Calculated properties

Compound & System & Theory & Remark & Result \\
\hline
otherwise clean InAs(001)-β2(2×4) & reaction Cl* → Cl(g) (desorption of a radical) at a surface In atom at the trench's edge, a neighbouring As bears nothing, 2.96 nm² cell & r2SCAN+rVV10 & - & length of the In-Cl bond before it breaks 2.38 Å \\
the gas-phase protolysis Ni(Me-amd)2 + N2H4 → Ni(Me-amd)(NH2NH) + HMe-amd & HMe-amd: N,N'-dimethylacetamidine, Me-amd: N,N'-dimethylacetamidinate & r2SCAN-D4//ωB97X-D3(BJ) & the same calculation in ωB97M-V missed its lab check on transition metals' reaction enthalpies & reaction enthalpy at 298 K 26.9 kJ/mol \\